{"compound": "NaAlSe2", "space_group": "R-3m", "method": "GGA-PBEsol", "elastic stiffness c13 [GPa]": 22.07, "elastic stiffness c33 [GPa]": 81.68, "elastic stiffness c44 [GPa]": 26.13, "Poisson's ratio (Voigt–Reuss–Hill average)": 0.233, "aggregate compressional wave velocity VP [km s⁻¹]": 4.769, "polycrystalline shear wave velocity [km s⁻¹]": 2.813}
{"compound": "tetragonal CsMgAs", "space_group": "P4/nmm", "method": "GGA-PBEsol", "elastic stiffness c13 [GPa]": 12.26, "elastic stiffness c33 [GPa]": 24.63, "elastic stiffness c44 [GPa]": 12.60, "Poisson's ratio (Voigt–Reuss–Hill average)": 0.194, "aggregate compressional wave velocity VP [km s⁻¹]": 3.193, "polycrystalline shear wave velocity [km s⁻¹]": 1.968}